Computed values

We ran r2SCAN+rVV10 on the band of the O-H stretch of hydrogen-bonded OH bonded to Si (one mode per cell) at the reacting site after the step O-HfCl3* + H2O → O-HfCl2(OH)* + HCl (earlier: HfCl4 binds at O-H and loses Cl as HCl) on α-cristobalite SiO<sub>2</sub>(101) with a single-silanol density of 4.9 nm⁻² (1.6 nm² cell) (remark: not checked against measurements; the product may have lower forms) and found that its IR intensity per cell with the field normal to the surface is 270 km/mol.
We ran rev-vdW-DF2 on the band of the N-H stretch of hydrogen-bonded NH bonded to two Si (the lower in wavenumber of 2 such; one mode per cell) at the reacting site after the step N-H* + SiH2I2 → N-SiH2I* + HI on (0001)-oriented β-Si<sub>3</sub>N<sub>4</sub> with 6.0 NH<sub>2</sub> and 6.0 NH surface species per nm² (1.5 nm² cell) (remark: not checked against measurements; the product may have lower forms) and found that its IR intensity per cell with the field normal to the surface is 84 km/mol.
When the band of the twist of SiH2 bonded to two Si (one mode per cell) at the reacting site before the step Cl* + H* → HCl(g) (with one atom from each of two neighbouring top atoms that aren't dimerised (SiH-Cl and SiH-H); each site atom also has an outer H) on Si(001)-2×1 with all other surface sites capped by H (2.4 nm² cell) is calculated with PBEsol (remark: not checked against measurements), the IR intensity per cell with the field normal to the surface is 0.0 km/mol.
We ran r2SCAN+rVV10 on the band of the antisymmetric C-H stretch of CH3 bonded to N (the lower in wavenumber of 2 such; 9 modes per cell) at the reacting site after the step Ge-H* + Hf(NMe2)4 → Ge-Hf(NMe2)3* + HNMe2 on H–Ge(100)(2×1) with one Ge–H bond per dimer atom (1.3 nm² cell) (remark: not checked against measurements; this method's intensities are noisy on Si and Ge, and weak ones by twofold or more; the product may have lower forms) and found that its IR intensity per cell with the field normal to the surface is 110 km/mol.